Relaxed structures from a DFT study of these cases:
- the reaction Y(tfac)2* + Htfac(g) → Y(tfac)3* + H* (on O) (tfac = trifluoroacetylacetonate) at a top Y atom (originally bonded to 5 O) on bare bixbyite Y2O3(111)
- the reaction Y(tfac)3* + 3 H* (on O) → Y vacancy holding 3 H + Y(tfac)3(g) (tfac = trifluoroacetylacetonate) at a top Y atom (originally bonded to 5 O) on bare bixbyite Y2O3(111)
- the reaction Y* + 3 Htfac(g) → Y vacancy holding 3 H + Y(tfac)3(g) (tfac = trifluoroacetylacetonate) at a top Y atom (originally bonded to 5 O) on bare bixbyite Y2O3(111)
- the etch reaction 1/2 Y2O3(s) + 3 Htfac(g) → Y(tfac)3(g) + 1.5 H2O(g) (tfac = trifluoroacetylacetonate) of bulk Y2O3 (Ia-3)
- a top Y atom (originally bonded to 5 O) carrying 2 tfac (the surface has 2 H on its O atoms; tfac = trifluoroacetylacetonate) on bare bixbyite Y2O3(111)
- a top Y atom (originally bonded to 5 O) carrying 3 tfac (the surface has 3 H on its O atoms; tfac = trifluoroacetylacetonate) on bare bixbyite Y2O3(111)

They can include metastable forms and reference structures, such as a clean host or a free molecule. Learned potentials proposed many of the starting structures, and made any amorphous part.

A slab (C15F9H15O78Y48), relaxed in r2SCAN+rVV10 with the first 40 atoms held:
165
Lattice="14.9658 0 0 -7.4829 12.9608 0 0 0 27.5" pbc="T T F"
O -0.028 6.558 6
O -1.793 9.699 6
O 1.81 9.658 6
O 3.585 6.307 6.317
O -3.818 6.697 6.316
O 0.222 12.912 6.317
O 9.199 3.11 6.449
O 7.665 6.412 6.45
O 10.955 0.029 6.457
O 5.573 3.434 6.451
O 2.027 3.454 6.459
O 9.457 9.473 6.458
Y -0.003 8.639 6.75
Y 7.278 2.026 6.811
Y 9.565 5.29 6.811
Y 5.596 5.64 6.811
Y -1.866 5.791 6.893
Y 3.394 8.45 6.894
Y -1.538 11.675 6.894
Y 11.103 2.109 7.04
Y 3.754 2.286 7.041
Y 1.62 5.534 7.039
Y 7.582 8.562 7.041
Y -3.504 8.785 7.039
Y 1.873 11.597 7.039
Y 0.318 2.337 7.259
Y -5.621 11.512 7.259
Y 5.294 12.068 7.259
O 1.976 0.774 7.368
O 13.301 1.325 7.368
O 7.161 10.857 7.368
O 5.379 0.816 7.641
O 11.563 4.25 7.64
O 5.496 7.889 7.642
O -0.355 4.382 7.806
O 3.86 10.463 7.805
O -3.515 11.071 7.805
O -1.696 7.598 8.076
O 1.743 7.694 8.076
O -0.058 10.624 8.076
O 7.58 2.265 8.983
O 5.717 5.279 8.961
O 9.211 5.385 8.979
O 10.987 1.919 9.218
O 3.616 2.473 9.203
O 7.818 8.56 9.21
O 2.012 5.117 9.325
O 0.241 2.082 9.446
O -4.032 8.657 9.361
O -5.814 11.687 9.445
O 2.041 12.143 9.381
O 5.53 12.155 9.458
Y 5.585 1.328 9.818
Y 13.084 1.378 9.848
Y 10.987 4.211 9.792
Y 5.848 7.432 9.842
Y 7.2 10.638 9.838
Y 2.11 0.909 9.881
Y 0.041 4.319 9.971
Y 7.476 4.314 10.012
Y -3.731 10.8 10.013
Y 3.734 10.784 10.006
Y 9.119 1.177 10.246
Y 3.969 4.487 10.15
Y 1.844 7.254 10.208
Y 9.404 7.304 10.227
Y -2.094 7.726 10.229
Y 0.269 10.889 10.226
O -2.034 3.528 10.602
O -0.246 6.434 10.623
O 1.988 9.482 10.582
O -1.731 9.933 10.634
O 4.004 0.045 10.714
O 5.467 9.451 10.686
O 7.169 0.049 10.844
O 3.947 6.702 10.827
O 11.338 6.181 10.882
O 5.766 3.236 11.014
O 9.272 3.362 11.136
O 7.42 6.322 11.085
O 7.575 10.936 11.984
O 12.99 1.041 12.104
O 1.562 1.165 12.067
H 9.626 4.838 12.143
O 0.223 4.076 12.232
O 3.394 4.282 12.243
O -4.044 10.628 12.168
O 3.69 11.136 12.213
O 9.523 7.827 12.332
O 9.567 0.863 12.458
O 1.639 7.409 12.505
O -1.789 7.795 12.57
O 0.239 10.687 12.639
Y -1.717 3.258 12.721
Y 2.192 9.549 12.816
Y -0.187 6.244 12.858
Y -2.012 10.022 12.895
Y 5.648 9.884 12.982
Y -4.021 12.864 12.992
Y -0.128 12.881 13.021
O 9.591 5.067 13.091
Y 3.663 6.442 13.079
Y 7.471 12.793 13.122
Y 5.375 3.37 13.177
Y -3.668 6.74 13.185
Y 1.975 3.072 13.266
Y 7.68 6.607 13.279
Y 9.193 9.841 13.295
Y 9.129 2.823 13.374
Y 3.964 12.888 13.356
O 7.173 2.107 13.463
O 5.685 5.556 13.503
O 4.019 8.536 13.526
O -2.094 5.189 13.614
O -2.037 12.136 13.576
O 3.793 1.986 13.753
O 7.301 8.663 13.761
O 5.718 11.86 14.058
O -5.743 11.952 14.056
O 1.804 5.227 14.349
O -3.668 8.955 14.317
O -0.339 2.09 14.384
O 11.628 2.542 14.364
O 2.311 11.239 14.705
O 7.82 4.493 15.112
O 9.509 6.783 15.126
F 1.176 8.891 15.085
O 9.513 1.147 15.261
H 1.784 5.328 15.305
H -3.601 8.923 15.273
C 1.273 11.275 15.415
C 11.937 3.04 15.497
H 10.34 4.46 15.528
F -0.704 9.873 15.535
C -0.619 2.329 15.612
F 5.397 3.643 15.8
C 0.625 9.915 15.784
C 8.535 0.743 15.947
C 7.207 5.231 15.921
F 1.697 2.588 15.991
C 0.61 12.356 15.976
C 8.8 7.125 16.11
C 13.179 2.813 16.155
C 10.916 3.844 16.223
C 7.594 6.464 16.446
H 9.064 9.225 16.372
C 0.567 2.065 16.546
H 7.987 2.726 16.524
C 5.881 4.69 16.511
F 4.911 5.608 16.577
H -0.278 12.143 16.556
F 0.763 0.756 16.685
H 6.704 1.52 16.743
H 10.22 3.154 16.708
C 7.777 1.702 16.812
C 9.223 8.304 16.942
H 11.364 4.483 16.982
F 0.788 9.631 17.078
H -1.745 3.105 17.194
H 6.948 6.924 17.181
H -4.676 8.23 17.164
F 0.439 2.607 17.759
F 6.077 4.229 17.765
H 8.069 1.547 17.856
H 8.663 8.384 17.871

A slab (C15F9H15O78Y48), relaxed in r2SCAN+rVV10 with the first 40 atoms held:
165
Lattice="14.9658 0 0 -7.4829 12.9608 0 0 0 27.5" pbc="T T F"
O -0.028 6.558 6
O -1.793 9.699 6
O 1.81 9.658 6
O 3.585 6.307 6.317
O -3.818 6.697 6.316
O 0.222 12.912 6.317
O 9.199 3.11 6.449
O 7.665 6.412 6.45
O 10.955 0.029 6.457
O 5.573 3.434 6.451
O 2.027 3.454 6.459
O 9.457 9.473 6.458
Y -0.003 8.639 6.75
Y 7.278 2.026 6.811
Y 9.565 5.29 6.811
Y 5.596 5.64 6.811
Y -1.866 5.791 6.893
Y 3.394 8.45 6.894
Y -1.538 11.675 6.894
Y 11.103 2.109 7.04
Y 3.754 2.286 7.041
Y 1.62 5.534 7.039
Y 7.582 8.562 7.041
Y -3.504 8.785 7.039
Y 1.873 11.597 7.039
Y 0.318 2.337 7.259
Y -5.621 11.512 7.259
Y 5.294 12.068 7.259
O 1.976 0.774 7.368
O 13.301 1.325 7.368
O 7.161 10.857 7.368
O 5.379 0.816 7.641
O 11.563 4.25 7.64
O 5.496 7.889 7.642
O -0.355 4.382 7.806
O 3.86 10.463 7.805
O -3.515 11.071 7.805
O -1.696 7.598 8.076
O 1.743 7.694 8.076
O -0.058 10.624 8.076
O 7.577 2.271 8.978
O 5.723 5.277 8.961
O 9.216 5.395 8.984
O 10.991 1.925 9.217
O 3.617 2.47 9.202
O 7.819 8.557 9.214
O 2.015 5.116 9.319
O 0.241 2.079 9.447
O -4.035 8.652 9.372
O -5.815 11.689 9.446
O 2.037 12.138 9.364
O 5.529 12.156 9.46
Y 5.583 1.325 9.812
Y 10.985 4.223 9.811
Y 5.848 7.432 9.841
Y 7.202 10.635 9.846
Y 2.111 0.908 9.881
Y 13.083 1.379 9.851
Y 0.045 4.317 9.968
Y 7.486 4.322 10.018
Y -3.744 10.793 10.026
Y 3.733 10.784 10.004
Y 3.97 4.487 10.142
Y 9.121 1.168 10.207
Y 1.844 7.256 10.201
Y -2.083 7.739 10.221
Y 0.266 10.896 10.228
Y 9.394 7.3 10.25
O -2.031 3.53 10.612
O -0.241 6.431 10.611
O 1.98 9.486 10.581
O -1.732 9.944 10.638
O 4.003 0.038 10.716
O 5.459 9.452 10.674
O 7.168 0.061 10.84
O 3.945 6.7 10.817
O 11.348 6.193 10.895
O 5.772 3.229 11.01
O 9.283 3.372 11.128
O 7.41 6.317 11.094
O 7.582 10.919 11.989
O 12.997 1.04 12.109
O 1.579 1.167 12.071
O 0.249 4.073 12.227
O 3.399 4.272 12.231
O -4.051 10.603 12.191
O 3.689 11.13 12.212
O 9.593 0.828 12.393
O 9.509 7.776 12.372
O 1.639 7.413 12.498
O -1.758 7.8 12.547
O 0.247 10.716 12.643
Y -1.679 3.245 12.727
Y -0.174 6.241 12.845
Y 2.188 9.551 12.816
Y -2.005 10.026 12.904
Y 5.636 9.889 12.967
Y -4.019 12.859 12.991
Y -0.119 12.909 13.014
Y 3.654 6.441 13.064
Y -3.629 6.724 13.128
Y 7.483 12.774 13.115
Y 9.228 2.824 13.235
Y 5.396 3.375 13.156
Y 1.994 3.066 13.269
Y 7.635 6.618 13.302
Y 9.206 9.801 13.384
Y 3.967 12.878 13.363
O 7.25 2.18 13.487
O 5.655 5.544 13.493
O 4.01 8.531 13.522
O 9.608 5.064 13.581
O -2.068 5.184 13.596
O -2.023 12.154 13.561
O 7.254 8.655 13.726
O 3.825 1.994 13.772
O -5.732 11.951 14.047
O 5.723 11.858 14.055
O -3.615 8.892 14.305
O -0.304 2.088 14.393
O 11.673 2.559 14.377
O 1.831 5.226 14.351
H 9.422 5.227 14.521
O 2.33 11.228 14.708
F 1.152 8.909 15.089
O 9.602 1.112 15.181
H 1.769 5.337 15.303
O 9.24 7.102 15.291
H -3.596 8.84 15.264
O 7.592 4.883 15.434
C 1.29 11.29 15.41
F -0.71 9.925 15.536
C -0.585 2.277 15.628
C 11.959 2.951 15.552
C 0.617 9.944 15.786
C 8.611 0.767 15.881
F 1.723 2.588 16.008
H 9.941 3.543 16.029
C 0.649 12.396 15.955
H 7.734 2.704 16.096
H 11.173 4.811 16.077
F 8.982 9.739 16.113
C 13.202 2.701 16.198
H 5.01 5.016 16.236
C 10.966 3.761 16.316
C 8.585 7.405 16.328
C 7.046 5.49 16.389
C 0.612 2.01 16.549
H -0.243 12.213 16.537
F 0.847 0.705 16.641
C 7.89 1.802 16.691
C 7.518 6.731 16.897
C 5.801 4.893 16.985
C 9.061 8.704 16.987
H 6.931 1.438 17.055
H 5.93 3.822 17.143
F 0.778 9.663 17.08
H 13.24 2.925 17.254
F -4.599 8.6 17.33
H 11.08 3.638 17.392
H 8.512 2.065 17.553
H 7.018 7.172 17.746
F 0.475 2.508 17.781
H 5.49 5.375 17.91
F 8.388 9.063 18.082

A molecule (C15F9H12O6Y), relaxed in r2SCAN+rVV10:
43
C15F9H12O6Y
Y -0.052 -0.073 0.014
O -1.878 -1.15 0.763
C -2.152 -2.368 0.961
C -3.566 -2.588 1.516
F -3.709 -1.949 2.686
F -4.479 -2.096 0.666
F -3.858 -3.883 1.721
C -1.342 -3.469 0.734
C -0.031 -3.353 0.223
C 0.781 -4.587 -0.021
O 0.512 -2.246 -0.057
H -1.73 -4.451 0.953
H 1.751 -4.479 0.467
H 0.288 -5.492 0.325
H 0.977 -4.669 -1.093
O -1.124 1.883 -0.277
C -1.511 2.514 -1.3
C -2.149 3.871 -0.969
F -3.224 3.699 -0.188
F -1.276 4.641 -0.301
F -2.54 4.552 -2.058
C -1.419 2.121 -2.626
C -0.859 0.886 -3.015
C -0.798 0.523 -4.466
O -0.395 0.042 -2.195
H -1.796 2.784 -3.389
H -1.222 1.288 -5.111
H -1.325 -0.42 -4.618
H 0.245 0.349 -4.74
O 2.085 0.584 -0.243
C 2.939 1.079 0.545
C 4.277 1.399 -0.137
F 4.817 0.279 -0.642
F 4.086 2.254 -1.153
F 5.178 1.947 0.693
C 2.796 1.345 1.898
C 1.606 1.066 2.604
C 1.513 1.398 4.061
O 0.585 0.547 2.069
H 3.627 1.78 2.43
H 0.765 2.184 4.189
H 1.148 0.526 4.605
H 2.459 1.732 4.478
